compound & space group & system & method & remark & result \\
\hline
a Si vacancy near the interface of HfO2 on Si(001) & - & 4.6 Å into the Si from interface 2, the lower (001) face of Si against HfO2, at a site bonded to 4 Si, Fermi level at the VBM of Si, against Si & HISS & one site in one model; the defect moves or rebonds away from this site; not converged with the cell's size; not checked against measurements & formation energy of the -2 charge state 6.39 eV \\
Cl/NH-terminated β-Si3N4(0001) (6.0 Cl/nm², 6.0 NH/nm²) & - & etch step (*N)2(*NH)SiCl + H2O(g) → (*N)2SiCl(OH)···*NH2 (H2O adding across the Si-N back bond (to *NH)), 1.50 nm² cell & r2SCAN+rVV10 & charges from the smooth valence density & overall Bader (AIM) charge on the atoms of gas-phase origin at the TS geometry -0.16 e \\
2H-WSe2 & - & W vacancy (V(W)), net spin 2 μB at charge 0 and 3 μB at charge -1, in a metastable form at charge 0 & DD-r2SCAN & the spin is unsure; such values missed their lab check & classical (Franck-Condon) emission energy for radiative electron capture at charge 0 0.94 eV; vertical optical ionization energy, electron to the conduction band, initial charge state -1 1.10 eV; vertical photoluminescence energy for hole capture at charge -1 0.34 eV; vertical optical ionization energy, hole to the valence band, initial charge state 0 0.51 eV \\
2H-MoS2 & - & Ta–H defect pair (Ta(Mo)–H(i)), 2H polytype, at the measured lattice, charge 0, atom: Ta with 1 H at 1.92 Å and 6 S at 2.42 to 2.47 Å, part of the defect & r2SCAN ΔSCF & such values missed their lab check, which had only other elements; the frozen core may make Ta's shifts 10 to 20% too large & Ta 4f binding energy minus that of tantalum substituting for molybdenum in charge state -1 0.70 eV; initial-state term of ΔEB(Ta 4f) (reference: Ta on the Mo site, defect charge -1) 0.66 eV; final-state contribution to the Ta 4f core-level shift relative to Ta on the Mo site in charge state -1 0.04 eV \\
short-circuited Ru(0001)/Pca2_1-Hf0.5Zr0.5O2(111)/Ru(0001) heterostructure & - & 6 cation planes thick, ordered alloy, hcp Ru strained to fit the film, abrupt single-domain model, polarization counted from cubic fluorite, with In in place of all the outermost cations and 1/2 O removed for each outermost cation at its top interface & RPBE on r2SCAN+rVV10 geometries & not checked against measurements & polarisation-induced change in mean electron barrier Δφn (both interfaces, up state minus down state) 0.06 eV; energy difference between polarization states (up minus down) -0.59 J/m² \\
H diffusion along the coincidence interface of Ru(0001) with O-terminated α-quartz SiO2(0001) & - & matched at 13:4 surface cells, rotated by 13.9°, SiO2 strained by -0.9% and -0.9% & r2SCAN meta-GGA & this method missed its lab check; an idealized interface; metastable, as the host can rebuild around the defect; some host atoms leave their sites in the lowest form & interstitial H migration energy along [2-1-10] 1.63 eV; interstitial H migration energy along [01-10] 1.63 eV \\
hexagonal Ta2AlC & P6_3/mmc, hexagonal & vanadium diffusing by the vacancy mechanism, on Al's site, paired with a vacancy of Al & RPBE on r2SCAN geometries & not checked against measurements; activation energies built on it missed their lab check & migration barrier within the (001) plane 1.08 eV; highest transition-state energy among the impurity hops, referenced to the ground-state impurity–vacancy complex 1.08 eV \\
zinc-blende GaP & F-43m & Pt on Ga's site, net spin 0 μB at charge -1 and 1 μB at charge -2 & HISS & the spin is unsure; a lower electronic state was found; such values missed their lab check & PL FWHM (0 K, electron capture, initial charge -1) 0.13 eV \\
β-PbF2 (111) surface & - & reaction Pb(NMe2)* + F* + HNMe2(g) → Pb(NMe2)2* + HF(g) at a top Pb atom (originally bonded to 7 F), 1.35 nm² cell & ωB97M-V//r2SCAN+rVV10 & not checked against measurements; may include a rearrangement of the surface & energy change on ligand uptake 1.29 eV \\
bilayer of a-ZrO2 on top of a-SiO2 & - & O atom (bonded to 2 Si at 1.65 to 1.66 Å and 1 Zr at 2.37 Å; 3.6 Å from the defect's centre; 0.7 Å into the amorphous SiO2 from the interface) at interstitial H (charge +1; 0.9 Å into the amorphous ZrO2 from the interface) in a stack & r2SCAN ΔSCF on HSE06 geometries & atoms' shifts narrowly missed their lab check; one small model of the interface; includes a wider rearrangement of the stack & O 1s chemical shift relative to the same atom in the absence of the defect 0.06 eV \\
Ni(CH2CHCH2)Cp adsorbed on Si-terminated NiSi2(111) precovered with 5.2 CH2CHCH2 per nm² & - & 1.15 nm² cell & optB88-vdW//rev-vdW-DF2 & the same calculation in rev-vdW-DF2 missed its lab check on clean surfaces; the search may have missed a lower arrangement of the layer & formation energy against Ni(CH2CHCH2)Cp(g) -0.80 eV \\
monoclinic ZrO2 & P21/c & Cl on O's site next to a vacancy of O, charge 0, spin 1/2, on the O site with 3 Zr at a mean 2.09 Å and the O site with 3 Zr at a mean 2.09 Å, about C1 symmetry, nucleus: Zr with 6 O at 2.03 to 2.32 Å and 1 Cl at 2.47 Å, 4.59 Å from the atom with the most spin & HSE06 hybrid DFT & not checked against measurements & ⁹¹Zr nuclear quadrupole coupling constant (NQCC) -31.0 MHz; quadrupole asymmetry parameter 0.68 \\
low-density a-InGaZnO4 (ρ = 5.53 g/cm³) & - & O atom (bonded to 1 In, 1 Ga and 1 Zn; 3.03 Å from the defect) at two interstitial H from a split H2 (charge 0; as one H on metal and a hydroxyl; the metals nearest to either H are Zn at 1.7 Å, Zn at 1.7 Å, Zn at 2.3 Å, Ga at 2.4 Å and Ga at 2.6 Å) & r2SCAN meta-GGA & not checked against measurements; a learned potential made the glass; with the core hole its sign may differ & initial-state O 1s core-level binding energy shift relative to the O average in the defect-free film -0.78 eV; initial-state oxygen 1s core-electron binding energy minus that of the same atom without the defect -0.31 eV \\
GeO2 (amorphous) & - & one H2O molecule, at one cell's bottleneck, in a ring of 9 Ge and 9 O atoms, centred 2.26 Å from the nearest atom of the undisturbed glass, closest contact H to O 1.86 Å & rev-vdW-DF2 on r2SCAN+rVV10 geometries & not checked against measurements; a learned potential made the glass; a lower path may be missing & permeation barrier (highest point on the lowest-barrier path through the glass, relative to the free gas) 0.04 eV; energy barrier for diffusion along the easiest path through the glass (highest point minus lowest-energy site) 0.85 eV \\
wurtzite AlN & P63mc & C on Al's site, net spin 0 μB at charge +1 and 1 μB at charge 0 & r2SCAN meta-GGA & - & configuration coordinate displacement ΔQ for the +1/0 transition 3.56 amu^½ Å; peak atomic displacement for the +1/0 charge-state pair 0.60 Å \\
α-Al2O3 & - & N–Y defect pair (N(O)–Y(Al)), in its lowest form at each charge & HSE06 hybrid DFT & its two charges lie on unlike sites or axes; not checked against measurements & (+1/0) thermodynamic transition level above the valence band edge 1.80 eV; pressure derivative of the (+1/0) level position above the valence-band maximum -1 meV/GPa; pressure coefficient of the (+1/0) transition level relative to the conduction band, as depth below the CBM 52 meV/GPa \\
Al–N bond cleavage in AlF2(H2O)-NHAl(OH)2(H2O) (a cluster model of AlN) by HF2⁻ in aqueous solution & - & 3 further explicit waters, etchant at 1 mol/L, a path on which the metal first binds the new group & ωB97M-V/C-PCM//B3LYP-D4 & this method missed its lab check; the metal has fewer neighbors than in many solids, so may react far more easily than its film; the metal may hold too few waters; ωB97M-V's barriers on metals are below measured ones; forms with a further bridge, which can be much lower, were left out & largest free energy barrier at 25 °C measured from the reactants or any preceding minimum 43.6 kJ/mol; log10 of the per-bond transition state theory rate in s⁻¹ at 25 °C in 1 M etchant 5.2 \\
polar orthorhombic (Pca21) HfO2 with Be on 3.12% of the cation sites and compensating vacancies on 1.56% of the O sites & - & (111) film at -2% biaxial strain, one quasi-random Hf31BeO63 cell, single domain, axis 1 the long one and 3 along the polarization as counted from fluorite & DFT-LDA & not checked against measurements & C44 94 GPa; C55 106 GPa; C66 141 GPa \\
PH2 adsorbed on the Rh (100) facet & - & - & rev-vdW-DF2 & this method missed its lab check & formation energy referenced to gas-phase PH3 and H2 -2.15 eV \\
breaking of the silicon–germanium bond of Si(OH)3-GeH3, a cluster mimicking SiGe, by the F⁻ anion with the NH4⁺ cation in water & - & 3 further explicit waters, etchant at 1 mol/L, its parts already together, associative path & LC-ωPBE-D3(BJ)/SMD//B3LYP-D4 & this method missed its lab check; the change with temperature is unreliable; ωB97M-V's barriers for Ge and SiGe are far above those from measured etch rates & log10 of the per-bond transition state theory rate in s⁻¹ at 80 °C with 1 M preformed etchant complex 3.1 \\
surface step H2* → 2 H* over mixed Ni/Si-terminated NiSi(111) carrying 6.9 Cl per nm² & - & 1.16 nm² cell & optB88-vdW//rev-vdW-DF2 & the same calculation in rev-vdW-DF2 missed its lab check on clean surfaces' barriers; DFT didn't follow the whole path; it binds differently on the clean surface & ΔETS relative to the clean surface (gas-phase reference for both) 0.44 eV \\
reaction SiH2Cl2* → SiHCl2* + H* on Si-terminated IrSi(011) (axes b < a < c) precovered with 4.4 PF3 per nm² & - & 1.57 nm² cell & harmonic transition-state theory on optB88-vdW//rev-vdW-DF2 & the same calculation in rev-vdW-DF2 missed its lab check on clean surfaces' barriers & decadic logarithm of the forward rate coefficient in s⁻¹ at 200 °C 4.0; decadic logarithm of the forward rate coefficient in s⁻¹ at 300 °C 5.2; decadic logarithm of the forward rate coefficient in s⁻¹ at 400 °C 6.1; log10 of the reverse rate coefficient in s⁻¹ per surface site at 300 °C, for unit coverages of the reacting species 7.2; log10 of the reactive sticking probability at 300 °C, assuming no blocking by the layer -6.9 \\
reaction MoH2Cp2* → MoH2(cyclo[CCHCHCHCH])(Cp)* + H* on Mo(321) precovered with 10.8 H per nm² & - & 1.67 nm² cell & rev-vdW-DF2 & - & d(C–H) at the transition state for the bond being cleaved 1.60 Å; absolute value of the transition-state imaginary frequency, frozen slab 732 cm^-1; q_ads(TS), net Bader charge -1.75 e; ΔE_ZPE‡ for the forward reaction -0.20 eV \\
β-ZrF4(-111) & - & reaction Zr(NMe2)4* → Zr vacancy + Zr(NMe2)4(g) at a top Zr atom (originally bonded to 6 F), 1.80 nm² cell & r2SCAN+rVV10 & not checked against measurements; a state may be metastable & energy required for desorption of the etch product 2.78 eV \\
the reaction SiH4* + F* → SiH3* + HF* on Si-terminated Mo3Si(110) precovered with 17.7 F per nm² & - & 1.35 nm² cell & optB88-vdW//rev-vdW-DF2 & the same calculation in rev-vdW-DF2 missed its lab check on clean surfaces' barriers; the surface itself rearranges; it may split as it lands; the layer rearranges into a higher form than its reference, and a lower one may exist; only an estimate, as no saddle converged & activation barrier with respect to the separately adsorbed reactants 2.72 eV \\
formation of HF* and Al* from AlF* and H* on Pt(111) & - & - & optB88-vdW//rev-vdW-DF2 & this method puts whole depositions too far uphill & ΔrE for separately adsorbed species 2.33 eV \\
α-cristobalite SiO2(101) slab terminated by 2.4 Me3SiO and 2.4 OH groups per nm² of surface & - & C atom (in a molecule with no bond to the surface; bonded to 2 H, C and Si) of intact adsorbed Si(nPr)(OMe)3, coverage 0.61 per nm² & PBEsol ΔSCF on r2SCAN+rVV10 geometries & not checked against measurements; one of several forms of this termination & core-level C 1s binding-energy shift (relative to C bonded to 2 H, C and Si in gaseous Si(nPr)(OMe)3) -0.36 eV \\
the aqueous reaction H2O2 + Sc(OH)2(OScF2(H2O))(H2O) → ScF2(OOH)(H2O) + Sc(OH)3(H2O) & - & undissociated molecules at 1 mol/L in pure water, no explicit solvent & PBE0-D3(BJ)/SMD//B3LYP-D4 & checked against only a few measurements & free-energy change ΔG from reactants to products at 25 °C 27.6 kJ/mol \\
tetragonal TaP & I4_1md, tetragonal & isolated [100] wire in vacuum, 1.2 nm in diameter,, 24 atoms per repeat, as Ta12P12, in a competing spin state with moments of up to 0.16 μB that sum to 0.17 μB & PBEsol on rescaled r2SCAN geometries & not checked against measurements; functionals differ widely on its moments; another spin state competes & Sharvin conductance per unit area for current along the wire axis at 300 K 0.430 ×10¹⁵ S/m² \\
Si-terminated HfSi(210) slab with SiF3CH3 adsorbed (bulk axes b < c < a) & - & - & detailed balance with unit sticking on optB88-vdW//rev-vdW-DF2 & the same calculation in rev-vdW-DF2 missed its lab check on binding energies & log10 of the rate constant for desorption in s⁻¹ at 200 °C 9.6; log10 of the rate constant for desorption in s⁻¹ at 300 °C 10.6; log10 of the rate constant for desorption in s⁻¹ at 400 °C 11.3 \\
clean Ge(100)-p(2×2) buckled-dimer surface after addition of 0.8 HF per nm² & - & recoil ejection of F from the surface, kick along the outward normal to the F atom, which has 1 F-Ge bond to the surface and is outermost, 1.28 nm² cell at 0 K & PBEsol on r2SCAN geometries & the same calculation in r2SCAN missed its lab check on differences between elements' cohesive energies & energy to remove a neutral F atom to infinity without relaxation 5.24 eV \\
CH3CH2CH* → CH3CH2C* + H* on the Al-terminated Ni2Al3(10-11) surface & - & - & RPBE//rev-vdW-DF2 & not checked against measurements & ΔrE for separately adsorbed species -0.22 eV \\